First-principles data

LAK on r2SCAN geometries run on reduced-density amorphous InGaZnO4 (ρ = 5.53 g cm⁻³), Zn atom (bonded to 4 O; 3.14 Å from the defect) at interstitial H (charge -1; as H on metal; nearest metals Zn at 1.6 Å, Ga at 2.0 Å, Zn at 3.0 Å, Zn at 3.1 Å and In at 3.2 Å) (remark: such values missed their lab check; a learned potential made the glass; usually not the lowest form at this charge) finished: zinc-67 quadrupolar coupling C_Q = 29.4 MHz